Computed values

Compound & System & Method & Remark & Δ$_{r}$E for separately adsorbed species [eV] \\
\hline
the reaction Ru(Me-amd)(CO)* → Ru(CO)* + Me-amd* on Ru(0001) & Me-amd: N,N'-dimethylacetamidinate & r²SCAN+rVV10//rev-vdW-DF2 & this method puts whole depositions too far uphill & 0.22 \\